Formula & Space group & System & Method & Wavenumber of the lowest-lying optical phonon at the Brillouin zone centre (negative if imaginary) [1/cm] \\
\hline
Mg$_{2}$NiN$_{2}$ & C2/m & +3% isotropic strain within the (001) plane & PET-MAD-S 1.6 (machine-learned potential) & 131.6 \\
Ba$_{4}$PBiO & I4mm & - & r2SCAN & 32.11 \\